Crystal & Symmetry & Case & Theory & Activation energy of oxygen self-diffusion with 2% vacancies on the oxygen sublattice from molecular dynamics with a universal machine-learning interatomic potential [eV] \\
\hline
Ba2ZrTiO6 & Fm-3m & element: O, temperature: 1200, vacancies: 2 & PET-MAD, by classical dynamics & 0.81 \\
monoclinic CaCeBi$_{2}$O$_{6}$ & C2/m, #12 & element: O, temperature: 1200, vacancies: 2 & PET-OMat, by classical dynamics & 0.72 \\